DFT results

Formula	Case	Theory	Remark	Result
nitrogen dangling bond with two Si neighbours and one Ga neighbour plus an added F atom, near the interface of Si₃N₄ grown on the polar faces of GaN	1.3 Å deep in a-Si₃N₄ on Ga-face GaN (0001), interface 1	hybrid DFT (HSE06)	one site in one model; the site was built around H, so may be tight; a lower structure may be missing; the passivant also bonds to other atoms; not checked against measurements	energy gained by binding F, relative to interstitial F 4.7 Å into a-Si₃N₄, for EF at the GaN valence-band edge -0.36 eV
N dangling bond (backed by two Si) with added F near the interface of Si₃N₄ on the polar faces of Al₀.₂₅Ga₀.₇₅N	amorphous Si₃N₄ on Al₀.₂₅Ga₀.₇₅N(0001) (metal polarity), interface 1, 3.3 Å into the Si₃N₄	DFT (r2SCAN)	one site in one model; the site was built around H, so may be tight; a lower structure may be missing; a nearby site is lower; a lower state of another sort isn't counted; not checked against measurements	energy gained by binding F, relative to interstitial F 4.7 Å into a-Si₃N₄, for EF at the Al₀.₂₅Ga₀.₇₅N valence-band edge 0.51 eV